{"formula": "substrate-free HfO2 film 6 cation layers thick, cut parallel to the (001) plane of the monoclinic P21/c crystal", "case": "2×1 cell, bare, doped with 2 N for O and 1 O vacancy per 53 Å² cell, dopants in the outermost cation layer", "xc": "r2SCAN+rVV10", "remark": "not checked against measurements", "mean number of cations bound to N": 4, "avg. bond length (N) [Å]": 2.140, "average Bader charge of N [e]": -1.70, "minimum distance between nitrogen atoms [Å]": 5.15, "distance from the O vacancy to the nearest N atom [Å]": 3.31, "mean bond-vector change far from the dopant atoms [Å]": 0.02}
{"formula": "substrate-free ZrO2 film 6 cation layers thick, cut parallel to the (-111) plane of the monoclinic P21/c crystal", "case": "bare, doped with 2 N for O and 1 O vacancy per 44 Å² cell, dopants in the second cation layer", "xc": "r2SCAN+rVV10", "remark": "not checked against measurements", "mean number of cations bound to N": 4, "avg. bond length (N) [Å]": 2.140, "average Bader charge of N [e]": -1.68, "shortest distance from O vacancy to N [Å]": 2.23, "minimum distance between nitrogen atoms [Å]": 3.72, "mean bond-vector change far from the dopant atoms [Å]": 0.01}